{"formula": "PbSb2O6-type CaSb2O6", "sg": "P-31m", "xc": "DFT-HSE06", "E_form [eV/atom]": -1.91}
{"formula": "Bi2SiO5", "sg": "Aem2", "xc": "DFT-r2SCAN", "density ρ [g/cm³]": 7.88, "cohesive energy [eV/atom]": 4.90}
{"formula": "InNbF₆", "sg": "No. 148", "xc": "G0W0 from r²SCAN (with r²SCAN's spin-orbit coupling added)", "computed spin-orbit-corrected G0W0 minimum direct gap [eV]": 5.63, "computed Eg,dir − Eg (G0W0+SOC) [eV]": 0.00}
{"formula": "Hg₅Cl₄", "sg": "No. 12", "xc": "r²SCAN+rVV10", "density ρ [g/cm³]": 7.86, "E_hull (compound itself excluded from the hull) [meV atom⁻¹]": 63, "cohesive energy [eV/atom]": 1.59}
{"formula": "InBO₂", "sg": "No. 4", "xc": "optB86b-vdW", "density ρ [g/cm³]": 4.03, "E_hull (compound itself excluded from the hull) [meV atom⁻¹]": 93}
{"formula": "Mn2TiS6", "sg": "P-3m1", "xc": "r²SCAN+rVV10, averaged at 300 K", "⟨mh*⟩ [mₑ]": 0.83}
{"formula": "Zr₂Te₅S", "sg": "No. 6", "xc": "r²SCAN+D4", "computed VBM–CBM gap [eV]": 0.00}
{"formula": "LuThNH₃", "sg": "No. 156", "xc": "DFT-r2SCAN", "net magnetization [μB per atom]": 0.00}